pristine molybdenum (110) substrate, surface Mo atom (bonded to 10 Mo, and to S of the adsorbate; level with the adsorbate-free surface's top heavy atom; one of 3 alike) beside reacted COS (split into CO (on Mo) and S (on Mo)), θ = 0.89 nm⁻² | RPBE ΔSCF on r²SCAN+rVV10 geometries (remark: its lab check passed, but had no case like this; other products may be lower) | Mo 3d5/2 core-level binding energy (CLBE, Fermi-level reference, aligned to one measured peak): 227.80 eV | Mo 3d5/2 binding energy shift relative to the substrate peak: -0.10 eV